At the r2SCAN molecular dynamics level, the recoil ejection of H from the surface of Si(100)-(2×1), with one OH and one H on each dimer, and every OH on the same side of the row (5.482 eV H recoil perpendicular to and away from the surface, outermost site, 1 H–O surface bond, cell area 1.18 nm², 0 K, one run) shows a rise of the H (at 1.75 fs) of 0.53 Å, a rise of the H (at 4.09 fs) of 1.02 Å, a rise of the H (at 8.78 fs) of 1.53 Å, a rise of the H (at 16.12 fs) of 2.02 Å and a rise of the H (at 24.48 fs) of 2.53 Å. According to r2SCAN ΔSCF, an O vacancy complexed with a Mg dopant on a Zr site in baddeleyite (ZrO2) (charge 0, on the O site with 3 Zr at 2.05 to 2.16 Å, atom: O with 3 Zr at 2.10 to 2.23 Å and 1 Mg at 2.23 Å, 2.2 Å from the defect) (remark: such values missed their lab check) has a core-level O 1s binding-energy shift (relative to the same site in the perfect crystal) of -0.51 eV, a core-level O 1s binding-energy shift (relative to the mean over O's sites in the perfect crystal) of -0.28 eV, an initial-state part of the O 1s shift (relative to the same site in the perfect crystal) of -0.54 eV and a final-state (screening) part of the O 1s shift (relative to the same site in the perfect crystal) of 0.03 eV. At the r2SCAN+rVV10 level, a shorted capacitor of polar (Pca21) Hf0.5Zr0.5O2 (001) on Ti-ended TiN(111) and under W(110) (8 cation planes thick, ordered alloy, rock-salt TiN and bcc W strained to fit the film, abrupt single-domain model, polarization counted from cubic fluorite, polarized away from the top interface, planes counted from the interface that the polarization points away from) (remark: not checked against measurements; the film became distorted at an interface) shows a density of states at the Fermi level in cation plane 7 of 0.045 per eV per cation and a density of states at the Fermi level in cation plane 8 of 0.30 per eV per cation. At the r2SCAN+rVV10 level, the etch step (*N)SiF3 + HF(g) → *NH + SiF4(g) (HF breaking the last Si-N back bond; once the site has reacted with 2 HF) on β-Si3N4(0001) with 6.0 OH and 6.0 NH per nm² (1.50 nm² cell) (remark: the reference surface relaxed to a lower form; the surface is metastable, as it has a lower form) shows a zero-point correction to the activation barrier (from the adsorbed state) of -0.01 eV, a zero-point correction to the transition-state energy (relative to the separated reactants) of 0.08 eV, a zero-point correction to the adsorption energy before reaction of 0.08 eV and a zero-point correction to the reaction energy (from the separated reactants to the separated products) of 0.08 eV. At the PBEsol + Boltzmann transport level, Al-terminated L12 Al3Sc(100) roughened by a half-monolayer strip of its own atoms between two straight steps (step-step distance approx. 12.3 Å, in-plane cell area 100 Å²) (remark: the same calculation in r2SCAN missed its lab check on pure metals) shows a diffuseness 1 - p of electron scattering (share of drift momentum lost, 0 if specular) of 0.544, an added resistivity times thickness per surface of a thick film (averaged over current directions) of 14.48 μΩ cm nm, an added resistivity times thickness per surface of a thick film (current along [010], parallel to the steps) of 8.75 μΩ cm nm and an added resistivity times thickness per surface of a thick film (current along [001], across the steps) of 20.18 μΩ cm nm. At the transition-state theory on optB88-vdW//r2SCAN+rVV10 level, the reaction SiMe2(tBu)(NMe2) → SiMe2(tBu)* + NMe2* (with further changes of bonds; SiMe2(tBu)(NMe2) = (tert-butyl)(dimethylamino)dimethylsilane) on a-HfO2 (6.7 OH/nm²) (1.19 nm² supercell, gas pressure 10 Pa) (remark: r2SCAN+rVV10 missed its lab check on sticking probabilities; a lower path may exist; one patch of a glass that a learned potential made; other bonds change too; with estimated vibrations) shows a log10 of the net rate per site in s⁻¹, ignoring competing reactions (150 °C) of -15.6, a log10 of the net rate per site in s⁻¹, ignoring competing reactions (250 °C) of -13.4, a log10 of the net rate per site in s⁻¹, ignoring competing reactions (350 °C) of -11.9 and a log10 of the net rate per site in s⁻¹, ignoring competing reactions (450 °C) of -10.9. According to DFT (r2SCAN), an O atom (bonded to 1 In and 3 Zn; 3.59 Å from the defect) at interstitial H (charge -1; as a hydroxyl; nearest metals Zn at 2.5 Å, Zn at 2.5 Å, Zn at 2.7 Å, Zn at 3.2 Å and Zn at 3.6 Å) in InGaZnO4 (amorphous, low density, 5.53 g/cm³) (remark: not checked against measurements; a learned potential made the glass; it may ionize in a larger cell; metals trap two of the electrons, and in HSE06 such forms are almost never as stable as charge +1; includes a lasting rearrangement of the glass; without the cell's charged background, about 0.2 eV higher per unit of positive charge; with the core hole its sign may differ) has an initial-state O 1s binding-energy shift (relative to its element's mean in the defect-free film) of -0.18 eV and an initial-state O 1s binding-energy shift (relative to the same atom without the defect) of -0.17 eV. At the vdW-DF2 level, thiophene adsorbed on bare θ-TaN(0001), ending in Ta (molecular adsorption, coverage 1.12 nm⁻²) (remark: the same calculation in r2SCAN+rVV10 missed its lab check; the surface is metastable, as it has a lower form; at best metastable, as a reacted form is lower in r2SCAN+rVV10) shows an adsorption energy (negative if bound) of -1.86 eV. At the r2SCAN on HSE06 geometries level, Si on Al's site next to a vacancy of Al in alpha-Al2O3 (R-3c) (charge +1, spin 3/2, about C3 symmetry, nucleus: Al with 6 O at 1.80 to 2.07 Å, 1.94 Å from the atom with the most spin, mean of 3 alike) (remark: the ground state is unsure; the isotropic part lacks core polarization) shows an isotropic ²⁷Al hyperfine coupling a of -5.29 MHz and an axial ²⁷Al hyperfine coupling b (A∥ = a + 2b) of 0.40 MHz. At the optB88-vdW//rev-vdW-DF2 level, the surface reaction AlH3Cl* + TiCl3* → TiHCl3* + AlH2Cl* on the Al-terminated γ-TiAl(110) surface (remark: this method puts whole depositions too far uphill; a bond is so stretched that an adsorbate may be little more than its pieces) shows a reaction energy (each species adsorbed separately) of -0.27 eV. According to DFT (r2SCAN), an O atom (bonded to 2 In and 2 Zn; 2.95 Å from the defect) at an O vacancy holding one H (charge +1; as H on metal; the missing O was bonded to 3 In and 1 Zn; nearest metals Zn at 2.1 Å, In at 2.1 Å, In at 2.6 Å, In at 3.1 Å and In at 3.2 Å) in amorphous In-Zn oxide (In:Zn = 1:2) (remark: not checked against measurements; a learned potential made the glass; without the cell's charged background, about 0.2 eV higher per unit of positive charge; with the core hole its sign may differ) has an initial-state O 1s binding-energy shift (relative to its element's mean in the defect-free film) of 0.20 eV and an initial-state O 1s binding-energy shift (relative to the same atom without the defect) of 0.12 eV. According to rev-vdW-DF2 with HSE06 band edges, a Ti dopant on an Al site in CuAu-ordered Ga0.5Al0.5As (P-4m2) (ordered alloy, elemental reference states for all atomic chemical potentials) (remark: not checked against measurements) has a formation energy with Fermi level in mid gap of 1.07 eV and a most stable charge with Fermi level in mid gap of 0.00 e.